Simulation summary

We ran r2SCAN molecular dynamics on the recoil ejection of Cu from the surface of initially clean Cu(111) surface with F at a coverage of 6.1 × 10¹⁴ cm⁻² (0 K, 0.66 nm² cell, Cu kicked outward along the normal, 9 Cu-Cu and 1 Cu-F bonds to the surface, 1.44 Å below the topmost atom) (remark: not checked against measurements; may be off, as the trajectory didn't conserve energy well) and found that its estimated outward kinetic energy of the ejected Cu atom after a recoil of 5.739 eV is 0.01 eV. We ran HISS on a Ga vacancy with added 2 H near the interface of Al2O3 on GaN(0001) (0.8 Å into the GaN from interface 1, the Ga face, (0001), of GaN against Al2O3) (remark: one site in one model; a metastable level in HSE06; a broken-symmetry spin state; the same calculation in HSE06 missed its lab check) and found that its E<sub>t</sub> − E<sub>v</sub> (+1/0), GaN is 0.72 eV.